Computed values

formula & symmetry & system & method & remark & result & measured \\
\hline
monoclinic CdZn$_2$Te$_3$ & Cm & Cm order with 44% unlike pairs & PET-OMat-S (machine-learned potential) & without LO-TO splitting & top optical phonon 174 cm-1 & - \\
K2WCl6 & Fm-3m & - & PW91 & - & calculated band gap 0.00 eV & - \\
rhombohedral Ge$_2$Bi$_2$Te$_5$ & R3m & +1% biaxial strain in the (0001) plane & LDA & - & calculated band gap 0.28 eV & - \\
cubic MnSe$_2$ & Pa$\bar{3}$ & - & r²SCAN & - & net moment 1.67 μB/atom & MnSe2 (P-3m1): saturation moment per atom = 1.3 μB (monolayer, film, approximate, MBE-grown on GaSe-seeded GaAs) \\
tetragonal LaFe$_9$Ga$_4$B & I4/mcm & - & GGA-PBE & - & volume 13.8 Å³/atom & - \\
Cd3SSeTe & P3m1 & +3% biaxial strain in the (0001) plane & Stillinger-Weber (force field) & - & energy relative to the unstrained cell 15.52 meV/atom; mean in-plane stress, positive in tension 2.845 GPa & - \\
trigonal In$_2$AlP$_2$As & P3m1 & at 1 GPa & PBE+D4 & - & calculated smallest direct gap 1.067 eV & - \\
hexagonal NdNiAs & P6$_3$/mmc & - & GGA-PBE & - & volume 19.8 Å³/atom & - \\
cubic ordered BeSe$_{0.75}$S$_{0.25}$ & P$\bar{4}$3m & - & LDA & doubtful; without LO-TO splitting & top optical phonon 670 cm-1 & - \\
hexagonal ordered GaSe$_{0.5}$S$_{0.5}$ & P$\bar{6}$m2 & - & PET-OMat-S+D3(BJ) (machine-learned potential) & - & volume 23.0 Å³/atom & - \\
rhombohedral BaTiO$_3$ & - & - & r²SCAN & - & lowest optical phonon at the zone centre (negative if imaginary) 170.4 cm⁻¹; mean electronic relative permittivity 5.255; long-wavelength refractive index (mean over directions) 2.292; birefringence (extraordinary less ordinary index) -0.110 & BaTiO3 (P4mm): electronic permittivity = 5.76 (approximate, square of visible refractive index 2.4), refractive index = 2.365 (at 546 nm); BaTiO3 (tetragonal, P4mm): size of the birefringence = 0.072 (single crystal, at 546.1 nm) \\
tetragonal RuCoRh & I4mm & - & PET-OMat-S (machine-learned potential) & - & shear modulus (Hill average) 144.1 GPa; Young's modulus (Hill average) 353.8 GPa; elastic constant C11 427.4 GPa; elastic constant C12 54.30 GPa; elastic constant C13 158.2 GPa; elastic constant C33 349.6 GPa & - \\
tetragonal PdFeZn$_2$ & P4/mmm & on the lattice of PdPtZn2 & GGA-PBE & - & mean distance to the nearest neighbour 2.655 Å; mean distance from the Fe site to its 14 nearest neighbours 2.829 Å & - \\
trigonal Mg$_2$Pt$_2$TlHgSi$_2$ & P3m1 & +1.6% biaxial strain in the (0001) plane & SevenNet-l3i5 (machine-learned potential) & - & energy relative to the unstrained cell 4.321 meV/atom; mean in-plane stress, positive in tension 2.091 GPa & - \\
TaNbV2O10 & Pm & - & HSE & - & calculated smallest direct gap 3.286 eV & - \\
monoclinic HfSiC$_2$ & Cm & +4.5% shear strain between [010] and [100] & GGA-PBEsol & - & mean electron mass 0.55 m_e & - \\